DFT results

| crystal | symmetry | case | functional | formation energy [eV] |
|---|---|---|---|---|
| Nb2CN | #166 | neutral C interstitial (C_i), 28-atom cell, from the pure elements | PET-OMAD-S (machine-learned potential) | 4.65 |